{"compound": "hydroxylated α-Al₂O₃(0001) (15.3 bridging OH/nm²)", "system": "W atom (in F4W; bonded to 4 F, and to 3 O of the surface) of the adsorbed product of the step O-H* + O-WF5* → (O)2WF4* + HF (earlier: WF6 binds at O-H and loses F as HF), coverage 0.73 per nm²", "method": "r2SCAN ΔSCF on r2SCAN+rVV10 geometries", "remark": "its lab check passed, but had no case like this; its calibration, in a metal, may not carry over; the product may have lower forms; less sure, as electrons probably drifted into a level that the hole pulls down; functionals disagree widely; less sure for a transition metal in a compound", "W 4f7/2 binding energy (referenced to the vacuum level of the adsorbate-free surface, calibrated to one measured line) [eV]": 40.69}
{"compound": "Pca2₁ Hf₀.₅Zr₀.₅O₂ with 3.12% Zn on cation sites, compensated by vacancies on 1.56% of O sites", "system": "(001) film at 0% biaxial strain, one quasi-random Zr16Hf15ZnO63 cell, lowest unconstrained path found for polarization reversal in 32 formula units", "method": "DFT-r2SCAN", "remark": "not checked against measurements; the path passes a structure below both polar states", "polarization switching barrier [meV per formula unit]": 35.2}
{"compound": "near-interface C_O defect in a-Al₂O₃/In₂O₃(001) (bixbyite)", "system": "0.4 Å into the amorphous Al2O3 from interface 1", "method": "DFT-r2SCAN", "remark": "one site in one model; one charge is only metastable; includes a wider rearrangement of the stack; the same calculation in HSE06 missed its lab check", "position of the +4/+3 defect level above the bixbyite In₂O₃ valence band maximum [eV]": 2.42, "position of the +4/-2 defect level above the bixbyite In₂O₃ valence band maximum [eV]": 2.04, "position of the +3/+2 defect level above the bixbyite In₂O₃ valence band maximum [eV]": 1.97, "position of the +2/+1 defect level above the bixbyite In₂O₃ valence band maximum [eV]": 1.92, "position of the +1/0 defect level above the bixbyite In₂O₃ valence band maximum [eV]": 2.64}
{"compound": "Ga-Zn-O in the amorphous phase (Ga:Zn at. ratio 2:1)", "system": "O atom (neighbours Ga at 1.84 Å (which has 4 O), Ga at 1.85 Å (4 O), Ga at 2.14 Å (3 O); 3.83 Å from the defect) at an O vacancy holding one H (charge 0; as H on metal; the missing O was bonded to 2 Ga and 1 Zn; nearest metals Ga at 1.8 Å, Zn at 2.0 Å, Ga at 2.4 Å, Ga at 2.6 Å and Zn at 3.2 Å)", "method": "LAK on r2SCAN geometries", "remark": "not checked against measurements; a learned potential made the glass; it may ionize in a larger cell; this form is never the stable one in HSE06", "¹⁷O isotropic hyperfine coupling constant [MHz]": -101, "¹⁷O HFC tensor principal value of least magnitude [MHz]": -93.0, "intermediate-magnitude principal value of the ¹⁷O hyperfine tensor [MHz]": -93.0, "¹⁷O hyperfine coupling Azz (largest-magnitude principal value) [MHz]": -116}
{"compound": "OH adsorbed on Al-terminated NiAl(100)", "method": "rev-vdW-DF2", "shortest O–Al bond length between adsorbate and surface [Å]": 1.93, "internal O-H bond length of the adsorbate [Å]": 0.98}
{"compound": "fifth intermediate in the aqueous cleavage of the Si-N bond of Si(NH2)F2-N(SiH3)2 (a cluster model of silicon nitride) by HO2⁻ (keeping its O-O bond)", "system": "3 further explicit waters, etchant at 1 mol/L, associative path; at this point: adduct", "method": "B3LYP-D4/C-PCM", "interatomic distance r(Si-N) for the bond to the departing group [Å]": 2.045}
{"compound": "normal Si-Si bond with added fluorine near the Si(001)/SiO₂ interface in model 2", "system": "1.9 Å into the Si from interface 1", "method": "TASK", "remark": "one site in one model; a metastable level in HSE06; the passivant doesn't stay bonded at the defect; the defect moves or rebonds away from this site; its rebonding leaves an atom further out short of a bond; the same calculation in HSE06 missed its lab check", "Et − Ev (0/-1), Si [eV]": 0.60}
{"compound": "In-Ga-O in the amorphous phase (In:Ga at. ratio 2:1)", "system": "In atom (bonded to 6 O; 3.39 Å from the defect) at an O vacancy (charge +2; the missing O was bonded to 3 In; nearest metals In at 2.3 Å, In at 2.6 Å, Ga at 2.9 Å, In at 3.3 Å and Ga at 3.4 Å)", "method": "LAK on r2SCAN geometries", "remark": "such values missed their lab check, which had only other elements; a learned potential made the glass", "¹¹⁵In quadrupolar coupling constant C_Q [MHz]": -337}
{"compound": "aqueous cleavage of the Si-O bond of Si-OH at a corner of the cube Si8O12, whose other corners bear H (a cluster model of SiO2) by H3PO4", "system": "3 further explicit waters, etchant at 1 mol/L, an alternative to the lowest path found, associative path", "method": "r2SCAN-D4/SMD//B3LYP-D4", "remark": "this method missed its lab check", "overall free-energy barrier ΔG‡ (25 °C, largest climb from the reactants or any earlier minimum) [kJ mol⁻¹]": 72.0}
{"compound": "Ir(111), with a quarter layer of O in fcc hollows (2×2)", "system": "band of the antisymmetric Ru-C stretch of CH bonded to two C and Ru (mixed with the skeletal bend at Ru bonded to 10 C; skeletal bend at C bonded to three C and Ru; the higher in wavenumber of 2 such; one mode per cell) at the reacting site after the step Ru(EtCp)2 → C14H17Ru* + H* (Ru(EtCp)2 dissociates at a C-H bond of an ethyl's CH3), 1.0 nm² cell", "method": "DFT-PBEsol", "remark": "not checked against measurements; the product may have lower forms", "IR intensity per cell from the dynamic dipole normal to the surface [km/mol]": 1.6}
{"compound": "Ru at the coincidence-site interface joining Ir(111) to TiN(001)", "system": "one solute atom per 1.02 nm², matched at 16:11 surface cells, rotated by 4.3°, TiN strained by 3.6% and 0.3%", "method": "DFT-PBEsol", "remark": "the same calculation in r2SCAN missed its lab check; an idealized interface, with no sites tried inside the TiN", "Rice-Wang change in work of separation per solute atom, solute on the TiN fracture surface (negative if embrittling) [eV]": 3.47}
{"compound": "Si2N2O", "space_group": "Cmc21", "system": "Al on Si's site next to B on Si's site, in its lowest form at each charge", "method": "DFT-HSE06", "remark": "the supercell may bias an open shell's anisotropy; its two charges lie on unlike sites or axes; not checked against measurements", "Fermi level above EV at which the stable charge state changes between 0 and -1, for a hydrostatic volume change of -1.5% [eV]": 0.968, "Fermi level above EV at which the stable charge state changes between 0 and -1, for a hydrostatic volume change of +1.5% [eV]": 0.929, "ε(0/-1) − E_VBM at -2% biaxial (001) strain [eV]": 1.065, "ε(0/-1) − E_VBM at +2% biaxial (001) strain [eV]": 0.910, "(0/-1) charge transition level above the VBM at -1% strain under uniaxial stress along [100] [eV]": 0.974, "(0/-1) charge transition level above the VBM at +1% strain under uniaxial stress along [100] [eV]": 0.916}
{"compound": "zirconium disilicide", "space_group": "Cmcm", "system": "C49 structure, axes c < a < b, in tension along [100], other stresses relaxed", "method": "DFT-r2SCAN", "remark": "past the first instability in r2SCAN", "[010] lateral strain at a longitudinal tensile strain of 10% [%]": -2.6, "[010] lateral strain at a longitudinal tensile strain of 12.5% [%]": -3.2, "[010] lateral strain at a longitudinal tensile strain of 15% [%]": -3.8, "[010] lateral strain at a longitudinal tensile strain of 17.5% [%]": -4.4, "[010] lateral strain at a longitudinal tensile strain of 20% [%]": -5.3, "[010] lateral strain at a longitudinal tensile strain of 22.5% [%]": -6.5}
{"compound": "ligand redistribution TiH₃Cl(g) + BH₃(g) → TiH₄(g) + BH₂Cl(g)", "method": "collision-limit rate theory on PBE0-D3(BJ)//ωB97X-D3(BJ)", "remark": "not checked against measurements; no saddle was found, and the real rate may be far lower; the pair may be trapped as a complex", "upper bound on log10(k∞/cm³ molecule⁻¹ s⁻¹) at 100 °C": -25.3, "upper bound on log10(k∞/cm³ molecule⁻¹ s⁻¹) at 200 °C": -21.9, "upper bound on log10(k∞/cm³ molecule⁻¹ s⁻¹) at 300 °C": -19.7, "upper bound on log10(k∞/cm³ molecule⁻¹ s⁻¹) at 400 °C": -18.1}
{"compound": "amorphous In-Ga oxide (In:Ga = 1:5)", "system": "Ga atom (bonded to 5 O; to 4 O without the defect; 2.23 Å from the defect) at interstitial H (charge -1; as a hydroxyl; nearest metals Ga at 2.2 Å, Ga at 2.3 Å, Ga at 2.3 Å, Ga at 2.6 Å and Ga at 2.7 Å)", "method": "HSE06 on r2SCAN geometries", "remark": "such values missed their lab check; a learned potential made the glass; metals trap two of the electrons, and in HSE06 such forms are almost never as stable as charge +1; includes a lasting rearrangement of the glass", "C_Q (e²qQ/h) of ⁷¹Ga [MHz]": -26.5}
{"compound": "substitutional carbon defect (C_Si) near the Al₂O₃-on-SiC interface (4H polytype, (0001) plane)", "system": "1.0 Å into the 4H-SiC from interface 1, the Si face, (0001), of 4H-SiC against Al2O3, at a site bonded to 3 C + 1 O", "method": "TASK", "remark": "one site in one model; one charge is only metastable; includes a wider rearrangement of the stack; the same calculation in HSE06 missed its lab check", "Fermi level above the 4H-SiC VBM at which charge states +2 and +1 have equal formation energy [eV]": -0.98, "Fermi level above the 4H-SiC VBM at which charge states +2 and 0 have equal formation energy [eV]": -0.68, "Fermi level above the 4H-SiC VBM at which charge states +1 and 0 have equal formation energy [eV]": -0.38, "Fermi level above the 4H-SiC VBM at which charge states 0 and -1 have equal formation energy [eV]": 3.23}
{"compound": "protolytic elimination of HCl from VCl₄ + H₂O₂ to form V(OOH)Cl₃ in the gas phase", "method": "PBE0-D3(BJ)//ωB97X-D3(BJ)", "remark": "the same calculation in ωB97M-V missed its lab check on transition metals' reaction enthalpies", "enthalpy of reaction at 298 K [kJ mol⁻¹]": -14.2}
{"compound": "gas-phase dissociative electron attachment e⁻ + PMe2(OiPr) → PMe2 + OiPr⁻", "method": "PBE0-D3(BJ)//ωB97X-D3(BJ)", "remark": "not checked against measurements", "thermochemical reaction threshold ΔE(0 K) [eV]": 1.83}
{"compound": "reaction Ru(acac)2(CO)2* → Ru(acac)(CO)2* + acac* on Al-terminated RuAl(100) precovered with 22.3 Ru per nm²", "system": "1.61 nm² cell, acac: acetylacetonate", "method": "harmonic transition-state theory on RPBE//rev-vdW-DF2", "remark": "the program warned about an electronic state; the search may have missed a lower arrangement of the layer; DFT didn't follow the whole path; may be too fast, as any rise to the separated fragments isn't counted", "log10 of the forward rate constant in s⁻¹ at 200 °C": 7.7, "log10 of the forward rate constant in s⁻¹ at 300 °C": 8.6, "log10 of the forward rate constant in s⁻¹ at 400 °C": 9.2, "log₁₀ of the surface reaction probability per collision from the gas phase at 300 °C": 0.0}
{"compound": "monoclinic hafnium dioxide", "system": "point defect Os_Hf, charge -1, spin 1/2, about C1 symmetry, nucleus: Hf with 7 O at 2.03 to 2.26 Å, 3.33 Å from the atom with the most spin", "method": "r2SCAN on HSE06 geometries", "remark": "hardly checked against measurements for such a metal; the isotropic part lacks core polarization", "Hf-177 isotropic HFCC [MHz]": 13.5, "¹⁷⁷Hf anisotropic hyperfine parameter b (A∥ = a + 2b) [MHz]": 0.56}
{"compound": "In-Zn-O in the amorphous phase (In:Zn at. ratio 2:1)", "system": "O atom (bonded to 2 In and 2 Zn; 3.27 Å from the defect) at an O vacancy (charge 0; the missing O was bonded to 3 In; nearest metals In at 1.6 Å, In at 2.0 Å, In at 2.4 Å, Zn at 3.1 Å and In at 3.5 Å)", "method": "HSE06 on r2SCAN geometries", "remark": "such values missed their lab check; a learned potential made the glass", "¹⁷O quadrupolar coupling constant C_Q [MHz]": -1.61}
{"compound": "MgF₂(110)", "system": "ligand transfer F* + SiBr4 → Br* + SiFBr3, which hands Br to a top Mg atom (originally bonded to 5 F), 1.58 nm² cell", "method": "HSE06-D3(BJ)//r2SCAN+rVV10", "remark": "not checked against measurements", "ΔE_ads before reaction (negative if bound) [eV]": -0.92, "reaction energy to the adsorbed products, referenced to the separated reactants, excluding desorption [eV]": -0.75}
{"compound": "intermediate in the aqueous cleavage of the Si-O bond of Si(CH3)(OH)2-OSiH3 (a cluster model of a low-k organosilicate) by acetic acid", "system": "3 further explicit waters, etchant at 1 mol/L, associative path; at this point: adduct", "method": "ωB97M-V/SMD//B3LYP-D4", "Si(central)–O(leaving) Wiberg index": 0.35, "intrinsic atomic orbital (IAO) charge on the Si center [e]": 1.78, "IAO-derived partial atomic charge on the O being displaced [e]": -0.85}
{"compound": "bixbyite indium sesquioxide", "space_group": "Ia3̄", "system": "Mo_In-V_In complex, charge +1, spin 1/2, on the In site with 6 O at a mean 2.18 Å and the In site with 6 O at a mean 2.19 Å, about C1 symmetry, nucleus: O with 3 In at 2.16 to 2.30 Å, with the most spin", "method": "DD-PBE0 on HSE06 geometries", "remark": "this charge is never the stable one", "¹⁷O A_iso [MHz]": -43.0, "anisotropic part b of the ¹⁷O hyperfine interaction (A∥ = a_iso + 2b) [MHz]": -128, "eQV_zz/h at the ¹⁷O nucleus [MHz]": -14.2, "N↑ − N↓ in the atom's Voronoi cell [electrons]": 0.884}